Calculated properties

## SrYCuFeO₅ in P4/nmm
r2SCAN+U results
magnetic moment per atom: 0.00 μ_B/atom